Calculated properties

formula & symmetry & theory & result \\
\hline
tetragonal MgHfN$_{2}$ & I4$_{1}$/amd & PBEsol, with HSE06's band energies & percentage of n-type resistivity due to acoustic-phonon scattering, rounded to the nearest 5% 5 %; electron momentum relaxation time 76 fs; μ$_{e}$ (best axis, full e–ph matrix elements) 660 cm²/(V s); n-type Seebeck coefficient magnitude predicted by that model for 10¹⁸ carriers/cm³ 310 μV K⁻¹; HSE06 electron DOS effective mass 0.36 m0; μ$_{e}$ ⊥ c (tetragonal, trigonal or hexagonal) 660 cm²/(V s) \\
monoclinic Cs$_{2}$RbErO$_{3}$ & C2/m & PBEsol, with HSE06's band energies & percentage of n-type resistivity due to acoustic-phonon scattering, rounded to the nearest 5% 0.00 %; electron momentum relaxation time 7 fs; μ$_{e}$ (best axis, full e–ph matrix elements) 28 cm²/(V s); n-type Seebeck coefficient magnitude predicted by that model for 10¹⁸ carriers/cm³ 370 μV K⁻¹; HSE06 electron DOS effective mass 0.45 m0; electron weighted mobility μ$_{w}$ (mobility × DOS mass^(3/2)) 8 cm²/(V s) \\
orthorhombic BaCdO$_{2}$ & Pnma & PBEsol, with HSE06's band energies & percentage of n-type resistivity due to acoustic-phonon scattering, rounded to the nearest 5% 0.00 %; electron momentum relaxation time 25 fs; μ$_{e}$ (best axis, full e–ph matrix elements) 130 cm²/(V s); n-type Seebeck coefficient magnitude predicted by that model for 10¹⁸ carriers/cm³ 300 μV K⁻¹; HSE06 electron DOS effective mass 0.33 m0; electron weighted mobility μ$_{w}$ (mobility × DOS mass^(3/2)) 25 cm²/(V s) \\
monoclinic Zn$_{2}$Al$_{2}$S$_{5}$ & P2$_{1}$ & PBEsol, with HSE06's band energies & percentage of n-type resistivity due to acoustic-phonon scattering, rounded to the nearest 5% 5 %; electron momentum relaxation time 40 fs; μ$_{e}$ (best axis, full e–ph matrix elements) 250 cm²/(V s); n-type Seebeck coefficient magnitude predicted by that model for 10¹⁸ carriers/cm³ 290 μV K⁻¹; HSE06 electron DOS effective mass 0.28 m0; electron weighted mobility μ$_{w}$ (mobility × DOS mass^(3/2)) 35 cm²/(V s) \\
Zn2SeS & P-4m2 & PBEsol, with HSE06's band energies & percentage of n-type resistivity due to acoustic-phonon scattering, rounded to the nearest 5% 0.00 %; electron momentum relaxation time 53 fs; μ$_{e}$ (best axis, full e–ph matrix elements) 520 cm²/(V s); n-type Seebeck coefficient magnitude predicted by that model for 10¹⁸ carriers/cm³ 230 μV K⁻¹; HSE06 electron DOS effective mass 0.17 m0; acoustic scattering fraction of the p-type resistivity ρ$_{ac}$/ρ (nearest 5%) 5 % \\
tetragonal Rb$_{2}$CdSnTe$_{4}$ & I$\bar{4}$2m & PBEsol, with HSE06's band energies & percentage of n-type resistivity due to acoustic-phonon scattering, rounded to the nearest 5% 10 %; electron momentum relaxation time 18 fs; μ$_{e}$ (best axis, full e–ph matrix elements) 85 cm²/(V s); n-type Seebeck coefficient magnitude predicted by that model for 10¹⁸ carriers/cm³ 370 μV K⁻¹; HSE06 electron DOS effective mass 0.38 m0; μ$_{e}$ ⊥ c (tetragonal, trigonal or hexagonal) 79 cm²/(V s) \\
AlSb & - & PBEsol, with HSE06's band energies & percentage of n-type resistivity due to acoustic-phonon scattering, rounded to the nearest 5% 35 %; electron momentum relaxation time 71 fs; μ$_{e}$ (best axis, full e–ph matrix elements) 360 cm²/(V s); n-type Seebeck coefficient magnitude predicted by that model for 10¹⁸ carriers/cm³ 460 μV K⁻¹; HSE06 electron DOS effective mass 1.34 m0; electron weighted mobility μ$_{w}$ (mobility × DOS mass^(3/2)) 550 cm²/(V s) \\
monoclinic K$_{2}$AsS$_{3}$ & C2/m & PBEsol, with HSE06's band energies & percentage of n-type resistivity due to acoustic-phonon scattering, rounded to the nearest 5% 5 %; electron momentum relaxation time 5 fs; μ$_{e}$ (best axis, full e–ph matrix elements) 10 cm²/(V s); n-type Seebeck coefficient magnitude predicted by that model for 10¹⁸ carriers/cm³ 470 μV K⁻¹; HSE06 electron DOS effective mass 1.20 m0; electron weighted mobility μ$_{w}$ (mobility × DOS mass^(3/2)) 10 cm²/(V s) \\
cubic CdS & F$\bar{4}$3m & PBEsol, with HSE06's band energies & percentage of n-type resistivity due to acoustic-phonon scattering, rounded to the nearest 5% 0.00 %; electron momentum relaxation time 48 fs; μ$_{e}$ (best axis, full e–ph matrix elements) 470 cm²/(V s); n-type Seebeck coefficient magnitude predicted by that model for 10¹⁸ carriers/cm³ 230 μV K⁻¹; HSE06 electron DOS effective mass 0.17 m0; electron weighted mobility μ$_{w}$ (mobility × DOS mass^(3/2)) 33 cm²/(V s) \\
rhombohedral KNdO$_{2}$ & R$\bar{3}$m & PBEsol, with HSE06's band energies & percentage of n-type resistivity due to acoustic-phonon scattering, rounded to the nearest 5% 5 %; electron momentum relaxation time 14 fs; μ$_{e}$ (best axis, full e–ph matrix elements) 37 cm²/(V s); n-type Seebeck coefficient magnitude predicted by that model for 10¹⁸ carriers/cm³ 490 μV K⁻¹; HSE06 electron DOS effective mass 1.52 m0; μ$_{e}$ ⊥ c (tetragonal, trigonal or hexagonal) 37 cm²/(V s) \\
HgBeSe2 & I-42d & PBEsol, with HSE06's band energies & percentage of n-type resistivity due to acoustic-phonon scattering, rounded to the nearest 5% 0.00 %; electron momentum relaxation time 40 fs; μ$_{e}$ (best axis, full e–ph matrix elements) 470 cm²/(V s); n-type Seebeck coefficient magnitude predicted by that model for 10¹⁸ carriers/cm³ 250 μV K⁻¹; HSE06 electron DOS effective mass 0.16 m0; μ$_{e}$ ⊥ c (tetragonal, trigonal or hexagonal) 470 cm²/(V s) \\
tetragonal Li$_{2}$WS$_{4}$ & P$\bar{4}$2m & PBEsol, with HSE06's band energies & percentage of n-type resistivity due to acoustic-phonon scattering, rounded to the nearest 5% 15 %; electron momentum relaxation time 26 fs; μ$_{e}$ (best axis, full e–ph matrix elements) 40 cm²/(V s); n-type Seebeck coefficient magnitude predicted by that model for 10¹⁸ carriers/cm³ 470 μV K⁻¹; HSE06 electron DOS effective mass 1.29 m0; in-plane electron mobility (ab plane) 33 cm²/(V s) \\